When dissolved Sn in TiC [Fm-3m] (rich limits set by the pure elements or spontaneous vacancies, ignoring other compounds) is calculated with RPBE on r2SCAN geometries (remark: the same calculation in r2SCAN missed its lab check), the equilibrium activation energy of diffusion by C vacancies, from its most stable site (Ti-rich) is 3.34 eV and the equilibrium activation energy of diffusion by C vacancies, from its most stable site (C-rich) is 4.85 eV.